Calculated properties

formula, space group, theory, theoretical least direct gap by G0W0 with spin-orbit coupling [eV], theoretical excess of the least direct gap over the band gap by G0W0 with spin-orbit coupling [eV]
As11 Bi5 O23, No. 1, G₀W₀@r2SCAN (with r2SCAN's spin-orbit coupling added), 3.68, 0.07
Ba2 Hg1 Te2, No. 129, G₀W₀@r2SCAN (with r2SCAN's spin-orbit coupling added), 2.10, 0.35
Cd3 Se4 Te1 Zn2, No. 44, G₀W₀@r2SCAN (with r2SCAN's spin-orbit coupling added), 1.49, 0.00
Al1 Li1 Mg1 S4 Zn1, No. 82, G₀W₀@r2SCAN (with r2SCAN's spin-orbit coupling added), 5.35, 0.00